Calculated properties

Task: estimate the r2SCAN result for molybdenum triboride (No. 166) (+1.6% biaxial strain in the (0001) plane).
Answer: lattice constant a 5.289 Å, lattice constant c 9.245 Å, density 5.710 g/cm³, mean distance to the nearest neighbour 1.895 Å, shortest distance from B to its first shell of neighbours 1.748 Å and longest distance from B to its first shell of neighbours 1.771 Å

Task: estimate the HSE06 result for Al6 As1 Ga1 P6 (No. 160).
Answer: lattice constant a 3.891 Å, lattice constant c 66.74 Å, density 2.803 g/cm³ and mean distance to the nearest neighbour 2.375 Å

Q: What does r2SCAN give for TiAl3-type VPd3?
A: The lattice constant a is 3.856 Å, the lattice constant c is 7.785 Å, the density is 10.62 g/cm³, the mean distance to the nearest neighbour is 2.726 Å, the shortest distance from V to its first shell of neighbours is 2.726 Å and the longest distance from V to its first shell of neighbours is 2.739 Å.
In experiments on it, a = 3.847, c = 7.753 Å (D022).

Task: estimate the r2SCAN result for CaMgGe (F-43m).
Answer: lattice constant a 6.759 Å, density 2.947 g/cm³ and mean distance to the nearest neighbour 2.927 Å

Q: What does HSE06+D3 give for carbon dioxide (No. 205)?
A: The lattice constant a is 5.663 Å, the density is 1.609 g/cm³, the mean distance to the nearest neighbour is 1.162 Å, the shortest distance from C to its first shell of neighbours is 1.162 Å and the longest distance from C to its first shell of neighbours is 1.162 Å.
Measurements on it find a = 5.63 Å (pyrite type, solid) and a density of 1.53 g/cm³ (solid).

Task: estimate the r2SCAN result for Al3 As1 In1 P3 (No. 25) (+0.75% biaxial strain in the (001) plane).
Answer: lattice constant a 4.010 Å, lattice constant b 4.010 Å, lattice constant c 11.18 Å, density 3.357 g/cm³, mean distance to the nearest neighbour 2.419 Å and shortest distance from In to its first shell of neighbours 2.536 Å

Task: estimate the r2SCAN result for MoS3 (Imma) (-1% biaxial strain in the (001) plane).
Answer: lattice constant a 6.761 Å, lattice constant b 7.974 Å, lattice constant c 5.686 Å, density 4.163 g/cm³, mean distance to the nearest neighbour 2.228 Å and shortest distance from Mo to its first shell of neighbours 2.319 Å

Task: estimate the PBEsol result for As2 Ga3 In1 P2 (No. 8).
Answer: lattice constant a 13.25 Å, lattice constant b 3.995 Å, lattice constant c 6.940 Å, density 4.917 g/cm³, mean distance to the nearest neighbour 2.399 Å and β of the conventional cell 99.92 °

Task: estimate the r2SCAN result for Hg1 K2 Se4 Si1 (No. 121) (+1.2% uniaxial strain along [001]).
Answer: lattice constant a 8.011 Å, lattice constant c 6.941 Å, density 4.644 g/cm³, mean distance to the nearest neighbour 2.616 Å, shortest distance from K to its first shell of neighbours 3.332 Å and longest distance from K to its first shell of neighbours 4.005 Å

Q: What does HSE06 give for Ag2 Cd1 S1 Se3 Si1 (No. 8) (+1% biaxial strain in the (001) plane)?
A: The lattice constant a is 8.187 Å, the lattice constant b is 8.294 Å, the lattice constant c is 7.180 Å, the density is 5.153 g/cm³, the mean distance to the nearest neighbour is 2.360 Å and the shortest distance from Ag to its first shell of neighbours is 2.546 Å.

Q: What does r2SCAN give for Pb1 Sn1 (No. 166)?
A: The lattice constant a is 4.787 Å, the lattice constant c is 46.83 Å, the density is 6.987 g/cm³, the mean distance to the nearest neighbour is 2.907 Å, the shortest distance from Sn to its first shell of neighbours is 2.844 Å and the longest distance from Sn to its first shell of neighbours is 2.933 Å.

Task: estimate the r2SCAN result for Al3 P2 Sb1 (No. 119) (+1% biaxial strain in the (001) plane).
Answer: lattice constant a 4.075 Å, lattice constant c 16.93 Å, density 3.127 g/cm³, mean distance to the nearest neighbour 2.448 Å, shortest distance from Sb to its first shell of neighbours 2.614 Å and longest distance from Sb to its first shell of neighbours 2.614 Å